Relaxed structures from a DFT study of the aqueous cleavage of the Si-H bond of Si(GeH3)3-H (a cluster model of SiGe) by HF2⁻ with NH4⁺; 3 further explicit waters, its parts already together

They can include metastable forms and fragments. Learned potentials proposed many of the starting structures.

The products' complex (2 F, 3 Ge, 21 H, 1 N, 3 O and 1 Si atoms, singlet), relaxed in B3LYP-D4 in a continuum of water:
31
pbc="F F F"
Ge 0.196 3.123 -1.668
Si 0.846 2.116 0.405
Ge -0.483 2.51 2.357
Ge 2.361 0.259 0.374
H -3.319 -2.107 -0.59
F 2.063 3.299 0.782
F -0.552 0.754 -0.031
N -1.105 -1.309 1.66
O -0.606 -0.523 -2.37
O 0.958 -2.695 -1.844
O -0.106 -3.639 0.481
H 0.61 2.25 -2.879
H -1.338 3.301 -1.766
H 0.833 4.518 -1.887
H -1.951 2.831 1.988
H 0.037 3.682 3.225
H -0.53 1.261 3.271
H 1.824 -0.95 1.174
H 2.607 -0.246 -1.068
H 3.75 0.611 0.961
H -2.614 -2.03 -0.866
H 1.826 -2.33 -1.612
H -0.919 -0.513 1.008
H -0.761 -2.206 1.233
H -0.616 -1.136 2.544
H -0.604 -0.029 -1.516
H -0.189 0.086 -2.999
H 0.274 -3.333 -0.385
H 0.411 -1.899 -2.07
H -0.794 -4.278 0.244
H -2.11 -1.377 1.844

The reactants' complex (2 F, 3 Ge, 21 H, 1 N, 3 O and 1 Si atoms, singlet), relaxed in B3LYP-D4 in a continuum of water:
31
pbc="F F F"
Ge 2.044 -0.576 -1.67
Si 1.191 0.797 0.092
Ge 0.945 3.046 -0.672
Ge 2.629 0.647 1.993
H -0.151 0.302 0.486
F -2.922 -0.615 1.299
F -1.334 -1.063 2.912
N -1.588 -2.06 -0.629
O 0.355 -2.652 1.428
O -2.759 1.487 -0.352
O -1.631 0.124 -2.465
H 3.557 -0.326 -1.851
H 1.84 -2.075 -1.366
H 1.353 -0.261 -3.014
H 0.28 3.931 0.405
H 2.315 3.663 -1.021
H 0.064 3.091 -1.939
H 2.797 -0.825 2.431
H 4.028 1.206 1.66
H 2.066 1.44 3.191
H -2.074 -0.837 2.185
H -0.715 -2.3 -0.12
H -2.007 -2.908 -1.021
H -2.235 -1.619 0.06
H -1.417 -1.364 -1.387
H 1.268 -2.332 1.478
H -0.149 -2.074 2.042
H -2.803 0.762 0.318
H -2.155 2.144 0.026
H -0.801 0.538 -2.745
H -1.991 0.71 -1.754

An intermediate (2 F, 3 Ge, 21 H, 1 N, 3 O and 1 Si atoms, singlet), relaxed in B3LYP-D4 in a continuum of water:
31
pbc="F F F"
Ge -2.225 1.008 1.407
Si -0.841 1.018 -0.737
Ge -1.995 -0.925 -1.531
Ge -1.693 3.163 -1.365
H 0.376 0.907 0.11
F 0.298 0.986 -2.224
F 3.724 0.09 -0.429
N 2.436 0.151 1.999
O 2.171 -0.811 -1.957
O 0.353 -1.78 1.866
O 1.04 -2.809 -0.608
H -3.791 1.007 1.342
H -1.961 -0.265 2.298
H -1.936 2.159 2.432
H -2.102 -2.024 -0.446
H -3.452 -0.546 -1.897
H -1.377 -1.592 -2.786
H -1.223 3.69 -2.744
H -1.308 4.241 -0.321
H -3.24 3.13 -1.397
H 3.004 -0.325 -1.151
H 2.02 1.078 2.141
H 1.676 -0.567 1.987
H 2.951 0.138 1.09
H 3.085 -0.044 2.769
H 1.718 -1.57 -1.484
H 1.464 -0.128 -2.11
H -0.503 -1.319 1.959
H 0.36 -2.444 2.573
H 0.246 -3.152 -1.045
H 0.725 -2.463 0.26

An intermediate (2 F, 3 Ge, 21 H, 1 N, 3 O and 1 Si atoms, singlet), relaxed in B3LYP-D4 in a continuum of water:
31
pbc="F F F"
Ge 0.382 -2.211 2.685
Si -1.289 -1.089 1.384
Ge -3.357 -0.867 2.574
Ge -1.622 -2.082 -0.772
H 2.349 -0.999 -0.781
F -0.735 0.469 1.128
F 0.595 4.051 -1.359
N 1.045 0.126 -2.61
O 2.653 2.928 -0.867
O -0.97 1.785 -1.445
O 2.16 0.89 0.711
H -0.202 -3.556 3.16
H 0.752 -1.364 3.918
H 1.648 -2.478 1.852
H -3.923 -2.275 2.845
H -4.38 -0.07 1.74
H -3.14 -0.148 3.919
H -2.439 -3.375 -0.583
H -2.409 -1.123 -1.686
H -0.282 -2.432 -1.443
H 1.492 3.57 -1.158
H 0.632 -0.578 -3.23
H 0.289 0.717 -2.197
H 1.679 0.718 -3.156
H 1.611 -0.374 -1.817
H 2.464 2.138 -0.261
H 3.034 2.553 -1.678
H -0.503 2.645 -1.393
H -1.002 1.463 -0.529
H 2.249 0.065 0.101
H 1.218 0.901 0.952
